gallium mononitride (GaN), beryllium-calcium pair (BeGa–CaGa), net magnetization 0 μB (q = 0), 1 μB (q = -1) / HISS (remark: the carrier changes its orbital on the way; one vibration describes it poorly; such barriers missed their lab check, and real ones can be far lower) / classical h⁺ capture barrier (CCD curve crossing, q$_{initial}$ = -1) 0.56 eV
aqueous-phase oxidation by H$_2$O$_2$ of the Si-H bond in silicon modeled as a SiH(SiH$_3$)$_2$-H cluster, 2 more waters included explicitly, 1 mol dm⁻³ etchant, oxidation proceeds stepwise / ωB97M-V/C-PCM//B3LYP-D4 (remark: this method missed its lab check; the change with temperature is unreliable) / log10 k (Eyring, per bond, k in s⁻¹, 80 °C, 1 M etchant) -9.9
H–I bond scission in adsorbed HI to give adatoms on oxygen-precovered Ru(0001) (11.8 O atoms/nm²), surface cell area 1.02 nm² / r2SCAN+rVV10//rev-vdW-DF2 (remark: the same calculation in rev-vdW-DF2 missed its lab check on clean surfaces' barriers; the clean surface's value is doubtful; the saddle is mainly another motion than the bond's breaking) / TS energy shift, covered minus clean surface, gas-referenced 0.43 eV
shorted metal-ferroelectric-metal structure of Pca2_1 Hf$_{0.5}$Zr$_{0.5}$O$_2$(001) with Au(110) as top and bottom electrodes, single-domain ordered-alloy film of 8 cation layers, abrupt interfaces, fcc-Au coherently strained to the film, cubic fluorite as the polarization reference / RPBE on r2SCAN+rVV10 geometries (remark: not checked against measurements; the electrode is strained by up to 6.0%; an electrode reconstructed) / through-thickness electric field in the film (positive along P, negative against it) 0.4 MV/cm
amorphous In-Ga-Zn oxide (In:Ga:Zn = 2:1:3), In atom (bonded to 6 O; 3.99 Å from the defect) at interstitial H (charge -1; as H on metal; nearest metals Zn at 1.6 Å, Zn at 1.7 Å, Ga at 2.5 Å, Zn at 2.5 Å and Ga at 3.0 Å) / LAK on r2SCAN geometries (remark: such values missed their lab check, which had only other elements; a learned potential made the glass; usually not the lowest form at this charge) / QCC C_Q for In-115 -195 MHz
rutile TiO$_2$ with 4 Sb_Ti + 1 V_Ti per 12 f.u., lowest arrangement found, stress-free, space group Pmm2, the ideal rutile cell's axes a ≤ b / LDA (remark: the same calculation in r2SCAN+rVV10 missed its lab check; the rutile cell can't hold a distortion that may lower it; the cell is polar, so this may be a frozen ferroelectric's response; undoped rutile TiO2 comes out much too soft) / soft-mode frequency ω$_s$ in the a direction 57 1/cm / soft TO mode frequency for E ∥ b 57 1/cm / soft phonon frequency for polarization along c 88 1/cm / relative contribution of the soft mode to the lattice dielectric constant along a 0.40 / soft-mode fraction of the ionic dielectric constant along b 0.40 / soft-mode fraction of the ionic dielectric tensor component ε$_{ion}$,cc 0.68
α-cristobalite SiO$_2$(101) surface with 4.9 single silanol groups per nm², band of the Si-O stretch of OH bonded to Si (mixed with the motion of the slab's own bonds; 4 modes per cell) at the reacting site before the step Mg-O-H* + HfCl4 → Mg-O-HfCl3* + HCl (earlier: MgCp2 binds at O-H and loses Cp as CpH, then H2O replaces the grafted group's Cp with OH, releasing CpH), cell area 1.6 nm² / rev-vdW-DF2 (remark: not checked against measurements; other bonds also changed, which the equation doesn't show) / IR intensity per cell with the field normal to the surface 310 km/mol
the aqueous cleavage of the Sn-O bond of Sn(OH)-OSnOH (a cluster model of SnO) by F⁻, 3 further explicit waters, etchant at 1 mol/L, a path on which the metal first binds the new group / r2SCAN-D4/SMD//B3LYP-D4 (remark: this method missed its lab check; the change with temperature is unreliable; the metal has fewer neighbors than in many solids, so may react far more easily than its film; the metal may hold too few waters; ωB97M-V's barriers on metals are below measured ones; forms with a further bridge, which can be much lower, were left out) / log10 k (Eyring, per bond, k in s⁻¹, 80 °C, 1 M etchant) 9.2
Cl transfer from adsorbed Al(acac)Cl to the Al/Ru-terminated RuAl(110) surface to leave adsorbed Al(acac), acac: acetylacetonate / rev-vdW-DF2 / length of the breaking Al-Cl bond in the transition state 2.69 angstrom / rigid-slab imaginary frequency at the first-order saddle point, given as a positive number 101 1/cm / Q$_{ads}$^TS (Bader, net) 0.58 e / ZPE(TS) − ZPE(reactant state) 0.10 eV
nitrogen vacancy near the interface of (1$\bar{1}$00)-oriented GaN with Si$_3$N$_4$, site in the amorphous Si$_3$N$_4$ film, 2.5 Å off interface 2, CN = 3 (Si) / TASK (remark: one site in one model; one charge is only metastable; the glass itself may hold the carrier; the same calculation in HSE06 missed its lab check) / thermodynamic charge-state transition energy (+2/+1) from the valence band top of GaN 0.17 eV
heavily zinc-doped GaAlAs$_2$ (P-4m2) with 12.5% aluminum-site substitution (1.4×10²¹ cm⁻³), ordered-alloy model without spin-orbit coupling, periodic arrangement of neutral dopant atoms, undoped bulk r2SCAN cell dimensions / HSE06 on r2SCAN geometries (remark: not checked against measurements) / band velocity at the Fermi surface normalized to the undoped band's (corrected for the dopant array's band folding) 1.02 / Bloch spectral weight of the unfolded band at the Fermi level E$_F$ 83 % / fraction of the band's weight on zinc at the Fermi surface 4.3 % / percentage contribution of the replaced atom to the undoped band at the Fermi level 1.1 %
Ga$_3$AlP$_4$ [P$\bar{4}$3m, cubic], iridium dopant on an aluminum site (IrAl), chemically ordered alloy / DD-RSH-CAM / d$_{min}$(Ir–P), q = +2 2.25 angstrom / Ir dopant offset from the lattice site at q = +2 0.01 angstrom / d$_{min}$(Ir–P), q = +1 2.27 angstrom / Ir dopant offset from the lattice site at q = +1 0.10 angstrom / d$_{min}$(Ir–P), q = 0 2.27 angstrom / Ir dopant offset from the lattice site at q = 0 0.25 angstrom
monoclinic gallium sesquioxide, hafnium-vacancy pair (HfGa–VGa), q = -1, S = 1/2, at the Ga site with 4 O neighbors (avg. 1.84 Å) and the Ga site with 4 O neighbors (avg. 1.84 Å), approximately Cs symmetry / HSE06 (remark: this charge is never the stable one) / total net spin on gallium atoms -0.02 electrons / total net spin on hafnium atoms 0.00 electrons / total net spin on oxygen atoms 1.02 electrons
gaseous BMe2(PMe3), name: dimethyl(trimethylphosphine)boron / ωB97M-V//ωB97X-D3(BJ) (remark: not checked against measurements; the ion is at best metastable) / adiabatic electron affinity EA_ad -0.31 eV
amorphous indium-gallium oxide (1:1 In:Ga), Ga atom (bonded to 5 O; to 4 O without the defect; 2.67 Å from the defect) at interstitial H (charge +1; as a hydroxyl; nearest metals Ga at 2.5 Å, In at 2.6 Å, Ga at 2.6 Å, Ga at 2.7 Å and In at 2.8 Å) / HSE06 on r2SCAN geometries (remark: such values missed their lab check; a learned potential made the glass; includes a lasting rearrangement of the glass) / ⁷¹Ga NMR quadrupolar coupling parameter C_Q 29.0 MHz
nickel (Ni) [Fm$\bar{3}$m, cubic], step running along the [010] direction on the (100) facet, no reconstruction, monolayer-high, from the (401) vicinal surface with 6.9 Å wide terraces / LDA on rescaled PBEsol geometries (remark: such dipoles came out smaller than the few measured ones) / dipole moment per step-edge period μ$_{step}$ (positive for a work function decrease) 0.175 D
Si vacancy near the SiO$_2$/Si$_{0.75}$Ge$_{0.25}$(001) interface (Si$_{0.75}$Ge$_{0.25}$ strained to Si), 0.9 Å from interface 1 on the Si$_{0.75}$Ge$_{0.25}$ side / HSE06 (remark: one site in one model; shallow levels aren't counted; the defect moves or rebonds away from this site; includes a wider rearrangement of the stack) / thermodynamically stable charge state for E$_F$ at the Si$_{0.75}$Ge$_{0.25}$ valence band maximum 0.00 e / stable charge state at the CBM of Si$_{0.75}$Ge$_{0.25}$ -1 e
monoclinic hafnium(IV) oxide, cobalt dopant on a hafnium site (CoHf), q = -2, 3 unpaired e⁻, directional avg., excl. free-carrier scattering / PBEsol (partly with r2SCAN force constants) + T-matrix and Boltzmann transport (remark: the same calculation in r2SCAN missed its lab check on dopants that give free carriers; the defect's scattering is probably a little low; leaves out scattering by the defect's spin or reorientation; the host's anharmonic force constants fit less well than usual) / critical defect concentration for a 10% drop in κ$_L$ at 300 K 5.6e+19 per cm³ / critical defect concentration for a 50% drop in κ$_L$ at 300 K 8.2e+20 per cm³
interfacial Si dangling bond (O₂Si back-bonds) at the Si(110)/SiO$_2$ interface, 1.4 Å into the amorphous SiO2 from interface 1, total charge 0, reaction: Si-H + NH3 → Si-NH2 + H2 / HISS + transition-state theory with a kT/h prefactor (remark: one path at one site in one model; an end point may not be fully relaxed; more than one step, with one saddle converged; not checked against measurements) / zero-point-corrected log10 of the reverse reaction rate in s⁻¹ at 125 °C -15.2 / zero-point-corrected log10 of the reverse reaction rate in s⁻¹ at 400 °C -3.5
vapor-phase ligand metathesis of Hf(CH$_3$)$_3$F with Al(CH$_3$)$_3$ giving Hf(CH$_3$)$_4$ and Al(CH$_3$)$_2$F / collision-limit rate theory on PW6B95-D3(BJ)//ωB97X-D3(BJ) (remark: not checked against measurements; no saddle was found, and the real rate may be far lower) / log10 of the upper-bound bimolecular rate constant in cm³/(molecule·s) at 100 °C (high-pressure limit) -15.1 / log10 of the upper-bound bimolecular rate constant in cm³/(molecule·s) at 200 °C (high-pressure limit) -13.9 / log10 of the upper-bound bimolecular rate constant in cm³/(molecule·s) at 300 °C (high-pressure limit) -13.1 / log10 of the upper-bound bimolecular rate constant in cm³/(molecule·s) at 400 °C (high-pressure limit) -12.5
pentatungsten trisilicide (W$_5$Si$_3$) [I4/mcm, tetragonal], W$_5$Si$_3$-type crystal, [001] shear loading on (010), cell otherwise free to relax / PBEsol (remark: not checked against measurements) / engineering shear strain γ at the ideal shear strength 22.5 %
clean Si(001)-2×1, with its top two layers of Ge, band of the As-H stretch of AsH2 bonded to Ge (2 modes per cell) at the reacting site after the step AsH3(g) → AsH2* + H* (at the two atoms of one dimer (bare Ge and bare Ge)), cell area 2.4 nm² / rev-vdW-DF2 (remark: the product may have lower forms) / d$_{avg}$ of the bonds involved in the stretching mode 1.542 angstrom
CdTe (F-43m) with Li on 3.12% of the Cd sites (4.5×10²⁰ cm⁻³), periodic array of neutral dopants, at the undoped r2SCAN+rVV10 lattice, no spin-orbit coupling / LAK on r2SCAN geometries (remark: not checked against measurements) / band velocity at the Fermi surface normalized to the undoped band's (corrected for the dopant array's band folding) 0.97 / Bloch spectral weight of the unfolded band at the Fermi level E$_F$ 98 % / fraction of the band's weight on lithium at the Fermi surface 0.2 % / percentage contribution of the replaced atom to the undoped band at the Fermi level 0.5 %
H$_2$ on unpassivated, bare Pd(111), intact molecule, surface coverage 0.95 nm^-2 / r2SCAN+rVV10 (remark: at best metastable, as a reacted form is lower in r2SCAN+rVV10) / d$_{min}$(H_ads-Pd_surf) 1.72 angstrom / largest-magnitude change in H-H bond length on adsorption (signed) 0.118 angstrom
Ir(111), with a quarter layer of O in fcc hollows (2×2), band of the bend of CH bonded to two C, Ir and Pt (mixed with the C-C stretch of CH bonded to two C and Pt; C-C stretch of CH2 bonded to C and Ir; the highest in wavenumber of 4 such; one mode per cell) at the reacting site after the step Pt(MeCp)Me3 → C9H15Pt* + H* (Pt(MeCp)Me3 dissociates at a C-H bond of the ring's methyl), 1.0 nm² cell / rev-vdW-DF2 (remark: not checked against measurements; the product may have lower forms) / IR intensity per cell with the field normal to the surface 1.6 km/mol
m-zirconium(IV) oxide, chlorine-vacancy pair (ClO–VO), charge +2, spin 1/2, on the O site with 3 Zr at a mean 2.09 Å and the O site with 3 Zr at a mean 2.09 Å, about C1 symmetry, nucleus: O with 4 Zr at 2.09 to 2.27 Å, 2.09 Å from the atom with the most spin / r2SCAN on HSE06 geometries (remark: in a test radical the isotropic part was over 25% off the all-electron value) / ¹⁷O A$_{iso}$ -7.25 MHz / A$_{dip}$(¹⁷O) (A∥ = A$_{iso}$ + 2A_dip) -1.65 MHz
hydroxylated (1$\bar{1}$02) surface of α-Al$_2$O$_3$ at OH coverages of 4.1 nm⁻² (terminal) and 4.1 nm⁻² (bridging), band of the bend of OH bonded to Al (one mode per cell) at the reacting site before the step O-H* + SiMe3(NMe2) → O-SiMe3* + HNMe2, cell area 1.2 nm² / PBEsol (remark: such values missed their lab check in r2SCAN+rVV10) / harmonic vibrational frequency 746 1/cm
bixbyite scandium sesquioxide, gold dopant on a scandium site (AuSc), 24d Wyckoff site with 6 oxygen neighbors, average site–O distance 2.12 Å / r2SCAN with HSE06 band edges (remark: spin-orbit coupling matters here, and is left out; less sure for a partly filled d or f shell; the host's gap may be too narrow) / ε(0/2−) − E$_v$ 3.09 eV / E$_c$ − ε(0/2−) 2.60 eV
PbF$_2$ bulk phase [Fm-3m], etch reaction PbF2(s) + 2 Hacac(g) → Pb(acac)2(g) + 2 HF(g) / ωB97M-V//r2SCAN+rVV10 (remark: only r2SCAN+rVV10 has a lab check's verdict) / ΔE$_{overall}$ per atom removed 2.07 eV
diamond(100)-2×1, clean, symmetric-dimer model, surface C atom (bonded to 3 C, and to S of the adsorbate; 0.1 Å above the adsorbate-free surface's top heavy atom) beside reacted EtSH (split into C2H5S (on C) and H (on C)), areal coverage of 0.99 per square nanometer / r2SCAN on r2SCAN+rVV10 geometries (remark: other products may be lower) / ground-state Bader charge of C -0.07 e / final-state Bader charge of C, including the core-hole charge -0.94 e
a-In-Mg-Zn-O (In:Mg:Zn = 3:1:2) containing an H_i defect, site-averaged, Fermi level at the conduction band minimum (n-type limit), ½H$_2$ reference / DD-PBE0 (remark: a learned potential made the glass; not checked against measurements) / formation energy of the defect in the +1 charge state -0.49 eV / defect formation energy ΔE$_f$(q = -1) with q = -1 limited to hydride geometries 0.77 eV
Ge4Se3S [P-1], interstitial Ti, an ordered alloy / HSE06 (remark: a lower state may be missing; a charge may not be stable; this method missed its lab check) / lowest stable defect charge state -2 e